Calculated properties

Compound; Space group; System; Functional; Result
Y6CuBi2; P31m, trigonal; neutral point defect Bi_{Y} (11-fold site), 27-atom cell, μi = μi(pure element); PBEsol; defect formation enthalpy ΔHf 0.26 eV
paramontroseite VO2; Pnma, orthorhombic; point defect Ca_{V}, site fraction 1/8; r²SCAN; "length of lattice vector a 9.515 Å; unit-cell edge length b 3.046 Å; c lattice constant 4.901 Å; average nearest-neighbor distance at the 6-coordinate dopant site 2.282 Å; atomic volume change ΔΩ/Ω0 11.67 %"